Simulation summary

TaNb14Mo (space group P4/mmm, No. 123), Mo_Nb^{×} (site 4 of 5), periodic cell with 32 atoms; HSE12s; density of states within about 0.4 eV of the Fermi level: 1.129 states/eV per atom
VPt2S3Se3 (space group Cm, No. 8); r²SCAN+D3(BJ); volume: 19.8 Å³ per atom